Within PBE+SOC, rock-salt BrRb (Fm-3m) is found to have a mean electron effective mass of 0.39 m_e.
Ga2O3 (P3121) was studied in PBEsol, where its mean electron effective mass equals 0.29 m_e. Measurements on Ga2O3 (β, C2/m) find an electron mass of 0.28 m_e.
GeO4Zr (P-4m2) was studied in AM05, where its mean electron effective mass equals 0.26 m_e.
Within PBEsol, La8N4S3Se3 (Pm) (-0.75% biaxial strain in the (001) plane) is found to have a mean electron effective mass of 0.87 m_e.
Within LAK, AlO6SbSr2 (Fm-3m) (+0.75% uniaxial strain along [110]) is found to have a mean electron effective mass of 0.32 m_e.
Within BLYP, HfSiC2 (R3m) is found to have a mean electron effective mass of 0.63 m_e.
AgLaO6PbTe (F-43m) was studied in r2SCAN, where its mean electron effective mass equals 0.70 m_e.
Within PBEsol, AsGaIn4P4 (Cm) (+2% biaxial strain in the (001) plane) is found to have a mean electron effective mass of 0.03 m_e.